r2SCAN meta-GGA run on Y2TeO6 (space group P212121, No. 19) finished: energy gain on self-trapping of an excess electron = 0.83 eV, electron polaron level below the CBM = 2.30 eV, electron self-trapping energy at a metal or metalloid site = 0.83 eV
r2SCAN meta-GGA run on Pd6Sn5Sb (space group Pmn21, No. 31) finished: crystal density = 9.52 g/cc, cohesive energy E_c = 4.11 eV atom⁻¹, electronic density of states at the Fermi level N(E_F) = 0.307 per eV per atom
HSE06 hybrid DFT run on NaCeGe2N4 (space group I-4, No. 82) finished: theoretical min. direct gap = 3.66 eV, theoretical band gap with SOC = 3.58 eV
r2SCAN meta-GGA run on SrCuMgGaSe4 (space group I-4, No. 82) finished: V/N = 24.3 Å3/atom
r2SCAN meta-GGA run on (100) HfTcSi2 surface (space group Pbam, No. 55) finished: surface energy γ = 2.02 J/m^2
r²SCAN+rVV10 run on SiSe (space group P21/c, No. 14) finished: net magnetic moment μ = 0.00 Bohr magnetons per atom
a learned potential, on slabs that it relaxed and DFT didn't run on Ca4Al6O13 (space group I-43m) finished: area-weighted surface energy of the Wulff shape (MLIP-relaxed slabs, no DFT relaxation) = 1.56 J/m^2, area fraction of the dominant facet family in the Wulff shape (MLIP-relaxed slabs, no DFT relaxation) = 50 %, Wulff shape flatness (MLIP-relaxed slabs, no DFT relaxation) = 1, elongation of the Wulff polyhedron based on surface slabs relaxed by a machine-learned force field instead of DFT = 1, Wulff shape sphericity (MLIP-relaxed slabs, no DFT relaxation) = 0.98
r2SCAN meta-GGA run on CsPd2Rh2O8 (space group P21/m, No. 11) (remark: the magnetic order is undecided) finished: highest magnetic moment on any atom = 0.27 μ_B, saturation magnetic polarisation J_s = 0.05 T, magnitude of the spin polarization at the Fermi level = 98 %, energy of the lowest non-ferromagnetic order relative to the ferromagnetic state = 0.0 meV per magnetic atom